Task: estimate the DFT-LDA result for the (001) surface of CmAs (Fm-3m) (5.8 Å film).
Answer: workfunction 3.77 eV